Simulation summary

Calculations on monoclinic benzene (C6H6) [P21/c] with HSE06+D3 yield a calculated bandgap of 5.40 eV.
With hybrid DFT (HSE06), we obtain for Al$_{4}$MgPd$_{5}$ [P4/mmm, #123] (-2% (100) biaxial strain) a calculated bandgap of 0.00 eV.
With GLLB-SC, we obtain for PbCd2STe2 [Imm2] a calculated bandgap of 1.95 eV.
Calculations on Co$_{5}$Ta$_{3}$ [Cmmm, #65] (-2.4% strain applied along the [010] axis) with EAM (force field) (remark: doubtful: it relaxed to a cell whose proportions differ from the given one's by over 8%) yield a strain energy per atom of 2.154 meV/atom and a uniaxial tensile stress (negative in compression) of -2.182 GPa.